Simulation summary

tetragonal TiTa₂Au in No. 99 was studied in r²SCAN, where its electrons per atom (filled shells, Ti 3d) equals 2.9, its band centre from the Fermi level (filled shells, Ti 3d) equals -1.46 eV, its electrons per atom (filled shells, Ta 5d) equals 4.1, its band centre from the Fermi level (filled shells, Ta 5d) equals -1.93 eV, its electrons per atom (filled shells, Au 5d) equals 9.5 and its band centre from the Fermi level (filled shells, Au 5d) equals -5.49 eV.

La8PtSe4S3 in R-3m was studied in r²SCAN+rVV10, where its electrons per atom (filled shells, La 5d) equals 2.1, its electrons per atom (filled shells, La 4f) equals 0.2, its band centre from the Fermi level (filled shells, La 4f) equals -2.68 eV, its electrons per atom (filled shells, Pt 5d) equals 8.8, its band centre from the Fermi level (filled shells, Pt 5d) equals -3.72 eV and its electrons per atom (filled shells, Se 4p) equals 4.5.

Within r²SCAN, hexagonal CrCoGe in No. 194 is found to have an electrons per atom (filled shells, Ge 4p) of 3.1 and a band centre from the Fermi level (filled shells, Ge 4p) of -4.33 eV.

Within r²SCAN, orthorhombic Hf₄IrCu in No. 65 is found to have an electrons per atom (filled shells, Hf 5d) of 3.1, a band centre from the Fermi level (filled shells, Hf 5d) of -2.01 eV, an electrons per atom (filled shells, Ir 5d) of 8.0, a band centre from the Fermi level (filled shells, Ir 5d) of -3.43 eV, an electrons per atom (filled shells, Cu 3d) of 9.7 and a band centre from the Fermi level (filled shells, Cu 3d) of -3.51 eV.

Within r²SCAN+U, monoclinic InAlCrF₆ in No. 5 is found to have an electrons per atom (filled shells, Cr 3d) of 4.3, a band centre from the valence band top (filled shells, Cr 3d) of -1.62 eV, an electrons per atom (filled shells, F 2p) of 5.7 and a band centre from the valence band top (filled shells, F 2p) of -6.13 eV.

Within r²SCAN, monoclinic Sr₂Au₆ZnAl in No. 12 is found to have an electrons per atom (filled shells, Au 5d) of 9.8, a band centre from the Fermi level (filled shells, Au 5d) of -4.78 eV, an electrons per atom (filled shells, Zn 3d) of 10, a band centre from the Fermi level (filled shells, Zn 3d) of -7.64 eV, an electrons per atom (filled shells, Al 3p) of 2.7 and a band centre from the Fermi level (filled shells, Al 3p) of -3.46 eV.

trigonal Rb₃Li₂PuF₉ in No. 164 was studied in r²SCAN+U, where its electrons per atom (filled shells, F 2p) equals 5.6 and its band centre from the valence band top (filled shells, F 2p) equals -2.41 eV.

PdSb4 in P21/c was studied in r²SCAN+rVV10, where its electrons per atom (filled shells, Pd 4d) equals 9.3, its band centre from the Fermi level (filled shells, Pd 4d) equals -3.74 eV, its electrons per atom (filled shells, Sb 5s) equals 1.7, its band centre from the Fermi level (filled shells, Sb 5s) equals -9.41 eV, its electrons per atom (filled shells, Sb 5p) equals 3.2 and its band centre from the Fermi level (filled shells, Sb 5p) equals -3.35 eV.

Within r²SCAN+U, trigonal Cs₃SrV₂F₉ in No. 164 is found to have an electrons per atom (filled shells, Cs 5p) of 5.9, a band centre from the valence band top (filled shells, Cs 5p) of -8.92 eV, an electrons per atom (filled shells, V 3d) of 3.4, a band centre from the valence band top (filled shells, V 3d) of -0.68 eV, an electrons per atom (filled shells, F 2p) of 5.8 and a band centre from the valence band top (filled shells, F 2p) of -5.55 eV.

Within r²SCAN, Fr2Ga2As2O7 in Imm2 is found to have an electrons per atom (filled shells, As 4p) of 1.8, a band centre from the valence band top (filled shells, As 4p) of -3.51 eV, an electrons per atom (filled shells, O 2p) of 5.0 and a band centre from the valence band top (filled shells, O 2p) of -2.59 eV.

Within r²SCAN+U, hexagonal Ca₅Cr₃O₁₂Cl in No. 173 is found to have an electrons per atom (filled shells, Cr 3d) of 3.9, a band centre from the valence band top (filled shells, Cr 3d) of -5.01 eV, an electrons per atom (filled shells, Cl 3p) of 5.8, a band centre from the valence band top (filled shells, Cl 3p) of -3.33 eV, an electrons per atom (filled shells, O 2p) of 5.0 and a band centre from the valence band top (filled shells, O 2p) of -3.99 eV.

NiPtZn3Sn2 in P63/mmc was studied in r²SCAN, where its electrons per atom (filled shells, Sn 5s) equals 1.6, its band centre from the Fermi level (filled shells, Sn 5s) equals -7.76 eV, its electrons per atom (filled shells, Sn 5p) equals 3.0 and its band centre from the Fermi level (filled shells, Sn 5p) equals -3.62 eV.

Within r²SCAN, Ba6AuGa2N in P21/c is found to have an electrons per atom (filled shells, Ga 4p) of 3.0, a band centre from the Fermi level (filled shells, Ga 4p) of -0.67 eV, an electrons per atom (filled shells, N 2p) of 4.8 and a band centre from the Fermi level (filled shells, N 2p) of -1.86 eV.

Within r²SCAN+rVV10, trigonal MgGa₂Br₂Cl₆ in No. 147 is found to have an electrons per atom (filled shells, Ga 4s) of 0.9, a band centre from the valence band top (filled shells, Ga 4s) of -8.26 eV, an electrons per atom (filled shells, Ga 4p) of 1.5, an electrons per atom (filled shells, Br 4p) of 5.3, a band centre from the valence band top (filled shells, Br 4p) of -0.94 eV and an electrons per atom (filled shells, Cl 3p) of 5.5.

Within r²SCAN, tetragonal BaAu₃Ga in No. 107 is found to have an electrons per atom (filled shells, Ga 4p) of 2.6 and a band centre from the Fermi level (filled shells, Ga 4p) of -3.18 eV.

Within r²SCAN, tetragonal TaPt₂Zn in No. 123 is found to have an electrons per atom (filled shells, Ta 5d) of 4.0, a band centre from the Fermi level (filled shells, Ta 5d) of -3.05 eV, an electrons per atom (filled shells, Pt 5d) of 9.0, a band centre from the Fermi level (filled shells, Pt 5d) of -4.19 eV, an electrons per atom (filled shells, Zn 3d) of 10 and a band centre from the Fermi level (filled shells, Zn 3d) of -7.73 eV.

Sr6MgAg in I4/mmm was studied in r²SCAN, where its electrons per atom (filled shells, Ag 4d) equals 9.9 and its band centre from the Fermi level (filled shells, Ag 4d) equals -4.54 eV.

Y8PdGa2 in C2/m was studied in r²SCAN, where its electrons per atom (filled shells, Y 4d) equals 2.0, its band centre from the Fermi level (filled shells, Y 4d) equals -1.32 eV, its electrons per atom (filled shells, Pd 4d) equals 9.2, its band centre from the Fermi level (filled shells, Pd 4d) equals -3.62 eV, its electrons per atom (filled shells, Ga 4s) equals 1.2 and its band centre from the Fermi level (filled shells, Ga 4s) equals -6.31 eV.

trigonal InAlTeO₆ in No. 163 was studied in r²SCAN, where its electrons per atom (filled shells, Te 5s) equals 0.7, its band centre from the valence band top (filled shells, Te 5s) equals -9.11 eV, its electrons per atom (filled shells, Te 5p) equals 1.3, its band centre from the valence band top (filled shells, Te 5p) equals -5.10 eV, its electrons per atom (filled shells, O 2p) equals 5.0 and its band centre from the valence band top (filled shells, O 2p) equals -2.35 eV.

Within r²SCAN+rVV10, Cs2SbI5 in I4mm is found to have an electrons per atom (filled shells, Cs 5p) of 6.0, a band centre from the valence band top (filled shells, Cs 5p) of -7.61 eV, an electrons per atom (filled shells, Sb 5s) of 1.9, a band centre from the valence band top (filled shells, Sb 5s) of -8.24 eV, an electrons per atom (filled shells, Sb 5p) of 2.5 and an electrons per atom (filled shells, I 5p) of 5.4.

Within r²SCAN, tetragonal PdPt₅P in No. 123 is found to have an electrons per atom (filled shells, Pd 4d) of 9.3, a band centre from the Fermi level (filled shells, Pd 4d) of -2.80 eV, an electrons per atom (filled shells, Pt 5d) of 8.9, a band centre from the Fermi level (filled shells, Pt 5d) of -3.44 eV, an electrons per atom (filled shells, P 3p) of 3.3 and a band centre from the Fermi level (filled shells, P 3p) of -6.81 eV.

hexagonal MgPdSn in No. 189 was studied in r²SCAN, where its electrons per atom (filled shells, Pd 4d) equals 9.5, its band centre from the Fermi level (filled shells, Pd 4d) equals -3.44 eV, its electrons per atom (filled shells, Sn 5s) equals 1.6, its band centre from the Fermi level (filled shells, Sn 5s) equals -7.62 eV, its electrons per atom (filled shells, Sn 5p) equals 3.2 and its band centre from the Fermi level (filled shells, Sn 5p) equals -3.31 eV.

Within r²SCAN+rVV10, orthorhombic C₄H₄CuO₆ in No. 18 is found to have an electrons per atom (filled shells, Cu 3d) of 9.2, a band centre from the valence band top (filled shells, Cu 3d) of -2.15 eV, an electrons per atom (filled shells, H 1s) of 0.5, a band centre from the valence band top (filled shells, H 1s) of -6.61 eV, an electrons per atom (filled shells, C 2p) of 2.0 and a band centre from the valence band top (filled shells, C 2p) of -6.44 eV.

Within r²SCAN+rVV10, triclinic C₁₁H₁₃Br₂N₃Ni in No. 2 is found to have an electrons per atom (filled shells, N 2p) of 3.3, a band centre from the valence band top (filled shells, N 2p) of -5.36 eV, an electrons per atom (filled shells, H 1s) of 0.7, a band centre from the valence band top (filled shells, H 1s) of -5.59 eV, an electrons per atom (filled shells, Ni 3d) of 8.3 and a band centre from the valence band top (filled shells, Ni 3d) of -1.98 eV.

cubic V₆RuGe in No. 200 was studied in r²SCAN, where its electrons per atom (filled shells, Ge 4p) equals 3.2 and its band centre from the Fermi level (filled shells, Ge 4p) equals -4.01 eV.

Within r²SCAN, orthorhombic Sc₂Zr in No. 63 is found to have an electrons per atom (filled shells, Sc 3d) of 1.8, a band centre from the Fermi level (filled shells, Sc 3d) of -0.92 eV, an electrons per atom (filled shells, Zr 4d) of 3.3 and a band centre from the Fermi level (filled shells, Zr 4d) of -1.03 eV.

ZrTi2N4 in Cmcm was studied in r²SCAN, where its electrons per atom (filled shells, Zr 4d) equals 2.0, its band centre from the Fermi level (filled shells, Zr 4d) equals -3.60 eV, its electrons per atom (filled shells, Ti 3d) equals 2.2, its band centre from the Fermi level (filled shells, Ti 3d) equals -3.55 eV, its electrons per atom (filled shells, N 2p) equals 4.1 and its band centre from the Fermi level (filled shells, N 2p) equals -3.21 eV.

tetragonal La₃Mg₄ in No. 139 was studied in r²SCAN, where its electrons per atom (filled shells, La 5d) equals 2.7, its band centre from the Fermi level (filled shells, La 5d) equals -0.98 eV, its electrons per atom (filled shells, La 4f) equals 0.1 and its band centre from the Fermi level (filled shells, La 4f) equals -0.57 eV.

Within r²SCAN, Ba2LaRhO6 in Fm-3m is found to have an electrons per atom (filled shells, Rh 4d) of 6.6, a band centre from the Fermi level (filled shells, Rh 4d) of -4.35 eV, an electrons per atom (filled shells, O 2p) of 4.9 and a band centre from the Fermi level (filled shells, O 2p) of -2.66 eV.

Within r²SCAN+U+rVV10, rhombohedral Na₂PbMnBr₆ in No. 146 is found to have an electrons per atom (filled shells, Pb 6s) of 2.0, a band centre from the valence band top (filled shells, Pb 6s) of -6.52 eV, an electrons per atom (filled shells, Pb 6p) of 1.4, an electrons per atom (filled shells, Mn 3d) of 5.2, a band centre from the valence band top (filled shells, Mn 3d) of -3.26 eV and an electrons per atom (filled shells, Br 4p) of 5.6.

trigonal LiBaYCl₆ in No. 163 was studied in r²SCAN+rVV10, where its electrons per atom (filled shells, Ba 5p) equals 6.0, its band centre from the valence band top (filled shells, Ba 5p) equals -10.30 eV, its electrons per atom (filled shells, Y 4d) equals 1.6, its electrons per atom (filled shells, Cl 3p) equals 5.6 and its band centre from the valence band top (filled shells, Cl 3p) equals -0.96 eV.

tetragonal GdMn₄Al₈ in No. 139 was studied in r²SCAN, where its electrons per atom (filled shells, Al 3p) equals 2.3 and its band centre from the Fermi level (filled shells, Al 3p) equals -3.56 eV.